{"formula": "MnCoNi2", "sg": "Pmm2", "case": "-3% biaxial strain in the (001) plane", "xc": "DFT-PBEsol", "remark": "doubtful", "net spin moment [μB per atom]": 1.0}
{"formula": "Co2B", "sg": "I4/mcm", "expt.": "saturation moment per atom = 0.507 μB (printed per 3d atom)", "xc": "DFT (LDA)", "net spin moment [μB per atom]": 0.5}
{"formula": "Fe5Ni", "sg": "Cmmm", "case": "+1% uniaxial strain along [100]", "xc": "DFT-PBE", "net spin moment [μB per atom]": 1.9}
{"formula": "RbK2Mn2F7", "sg": "I4/mmm", "xc": "DFT-r2SCAN", "net spin moment [μB per atom]": 0.0}